Mg2MnTi3O8 in No. 166
functional: r²SCAN
largest local moment: 4.11 μB
saturation magnetic polarisation Js: 0.23 T
magnitude of the spin polarization at the Fermi level: 100 %
energy advantage of parallel spin alignment over the best alternative arrangement: -14 meV per magnetic atom

Mo4O11F in No. 7
functional: r²SCAN+U
largest local moment: 0.36 μB
saturation magnetic polarisation Js: 0.00 T
energy advantage of parallel spin alignment over the best alternative arrangement: -16 meV per magnetic atom

Ta2V4O9 in No. 165
functional: r²SCAN+U
largest local moment: 2.04 μB
saturation magnetic polarisation Js: 0.00 T
energy advantage of parallel spin alignment over the best alternative arrangement: -208 meV per magnetic atom

RbSrFe4P4 in No. 123
functional: r²SCAN
largest local moment: 2.46 μB
saturation magnetic polarisation Js: 0.00 T
magnitude of the spin polarization at the Fermi level: 0.00 %
energy advantage of parallel spin alignment over the best alternative arrangement: -156 meV per magnetic atom

NiZr(BO3)2 in No. 148
functional: r²SCAN+U
largest local moment: 1.74 μB
saturation magnetic polarisation Js: 0.00 T
energy advantage of parallel spin alignment over the best alternative arrangement: -1 meV per magnetic atom

Ba8Mn4O13 in No. 5
functional: r²SCAN+U
largest local moment: 3.85 μB
saturation magnetic polarisation Js: 0.00 T
energy advantage of parallel spin alignment over the best alternative arrangement: -74.8 meV per magnetic atom

NiCoO2 in R-3m
functional: r²SCAN+U
largest local moment: 2.59 μB
saturation magnetic polarisation Js: 0.31 T
energy advantage of parallel spin alignment over the best alternative arrangement: -86 meV per magnetic atom

Fe2CoNi3 in No. 65
functional: r²SCAN
largest local moment: 3.05 μB
saturation magnetic polarisation Js: 1.74 T
magnitude of the spin polarization at the Fermi level: 46 %
energy advantage of parallel spin alignment over the best alternative arrangement: 99 meV per magnetic atom

KNi4O8 in No. 87
functional: r²SCAN+U
largest local moment: 0.55 μB
saturation magnetic polarisation Js: 0.09 T
magnitude of the spin polarization at the Fermi level: 100 %
energy advantage of parallel spin alignment over the best alternative arrangement: 6 meV per magnetic atom

MnNiAl4 in No. 1
functional: r²SCAN
largest local moment: 2.57 μB
saturation magnetic polarisation Js: 0.00 T
magnitude of the spin polarization at the Fermi level: 0.00 %
energy advantage of parallel spin alignment over the best alternative arrangement: -110.8 meV per magnetic atom

ScWOF5 in No. 87
functional: r²SCAN+U
largest local moment: 1.42 μB
saturation magnetic polarisation Js: 0.00 T
energy advantage of parallel spin alignment over the best alternative arrangement: -1 meV per magnetic atom

CoCr(BO3)2 in P2/c
functional: r²SCAN+U
largest local moment: 2.43 μB
saturation magnetic polarisation Js: 0.00 T
energy advantage of parallel spin alignment over the best alternative arrangement: -4 meV per magnetic atom

Po3Se4 in P2/c
functional: r²SCAN+rVV10
remark: the magnetic order is undecided
largest local moment: 0.36 μB
saturation magnetic polarisation Js: 0.04 T
magnitude of the spin polarization at the Fermi level: 58 %
energy advantage of parallel spin alignment over the best alternative arrangement: 0.0 meV per magnetic atom

Cd4Mn8Se3S9 in No. 115
functional: r²SCAN
largest local moment: 4.17 μB
saturation magnetic polarisation Js: 0.00 T
energy advantage of parallel spin alignment over the best alternative arrangement: -163 meV per magnetic atom

K2SrTe in I4/mmm
functional: r²SCAN+rVV10
remark: the magnetic order is undecided
largest local moment: 0.02 μB
saturation magnetic polarisation Js: 0.01 T
magnitude of the spin polarization at the Fermi level: 15 %

Ni2FeF6 in No. 136
functional: r²SCAN+U
largest local moment: 3.47 μB
saturation magnetic polarisation Js: 0.00 T
energy advantage of parallel spin alignment over the best alternative arrangement: -20 meV per magnetic atom

Sc8C3P4 in R-3m
functional: r²SCAN
remark: the magnetic order is undecided
largest local moment: 0.04 μB
saturation magnetic polarisation Js: 0.05 T
magnitude of the spin polarization at the Fermi level: 3 %

VN in P63/mmc
functional: r²SCAN
largest local moment: 0.90 μB
saturation magnetic polarisation Js: 0.00 T
magnitude of the spin polarization at the Fermi level: 0.00 %
energy advantage of parallel spin alignment over the best alternative arrangement: -44 meV per magnetic atom

Zn2CoO3 in No. 44
functional: r²SCAN
largest local moment: 2.38 μB
saturation magnetic polarisation Js: 0.00 T
energy advantage of parallel spin alignment over the best alternative arrangement: -28 meV per magnetic atom

Li3Ti2O5 in Immm
functional: r²SCAN+U
largest local moment: 0.30 μB
saturation magnetic polarisation Js: 0.00 T
magnitude of the spin polarization at the Fermi level: 0.00 %
energy advantage of parallel spin alignment over the best alternative arrangement: -26 meV per magnetic atom

MgNi3C in No. 221
functional: r²SCAN
remark: the magnetic order is undecided
largest local moment: 0.17 μB
saturation magnetic polarisation Js: 0.12 T
magnitude of the spin polarization at the Fermi level: 66 %
energy advantage of parallel spin alignment over the best alternative arrangement: 2 meV per magnetic atom

rutile MoO2 in P42/mnm
functional: r²SCAN+U
largest local moment: 1.24 μB
saturation magnetic polarisation Js: 0.67 T
magnitude of the spin polarization at the Fermi level: 100 %
energy advantage of parallel spin alignment over the best alternative arrangement: 95 meV per magnetic atom

Ti2VWC4 in No. 119
functional: r²SCAN
remark: the magnetic order is undecided
largest local moment: 0.36 μB
saturation magnetic polarisation Js: 0.00 T
magnitude of the spin polarization at the Fermi level: 0.00 %
energy advantage of parallel spin alignment over the best alternative arrangement: -2 meV per magnetic atom

CuMo2O7 in No. 13
functional: r²SCAN+U
largest local moment: 0.76 μB
saturation magnetic polarisation Js: 0.00 T
energy advantage of parallel spin alignment over the best alternative arrangement: -7 meV per magnetic atom

BaLaNbVO6 in No. 12
functional: r²SCAN
largest local moment: 1.85 μB
saturation magnetic polarisation Js: 0.00 T
energy advantage of parallel spin alignment over the best alternative arrangement: -97 meV per magnetic atom

Ti5V2O13 in No. 2
functional: r²SCAN+U
remark: the magnetic order is undecided
largest local moment: 1.45 μB
saturation magnetic polarisation Js: 0.22 T
energy advantage of parallel spin alignment over the best alternative arrangement: 0.0 meV per magnetic atom

Li5Sr3Si4 in No. 174
functional: r²SCAN+rVV10
remark: the magnetic order is undecided
largest local moment: 0.10 μB
saturation magnetic polarisation Js: 0.00 T
magnitude of the spin polarization at the Fermi level: 9 %

TiTaO4 in No. 7
functional: r²SCAN+U
remark: the magnetic order is undecided
largest local moment: 0.69 μB
saturation magnetic polarisation Js: 0.17 T
energy advantage of parallel spin alignment over the best alternative arrangement: 0.0 meV per magnetic atom

FeGa2(PO4)3 in No. 63
functional: r²SCAN+U
largest local moment: 3.99 μB
saturation magnetic polarisation Js: 0.00 T
energy advantage of parallel spin alignment over the best alternative arrangement: -4 meV per magnetic atom

Na2UF6 in No. 147
functional: r²SCAN+U
remark: the magnetic order is undecided
largest local moment: 1.68 μB
saturation magnetic polarisation Js: 0.00 T
energy advantage of parallel spin alignment over the best alternative arrangement: 0.0 meV per magnetic atom

NiNb8PTe8 in No. 12
functional: r²SCAN+rVV10
remark: the magnetic order is undecided
largest local moment: 0.13 μB
saturation magnetic polarisation Js: 0.04 T
magnitude of the spin polarization at the Fermi level: 2 %
energy advantage of parallel spin alignment over the best alternative arrangement: 0.0 meV per magnetic atom

CaCu3O4 in No. 223
functional: r²SCANh
largest local moment: 0.63 μB
saturation magnetic polarisation Js: 0.00 T
energy advantage of parallel spin alignment over the best alternative arrangement: -61 meV per magnetic atom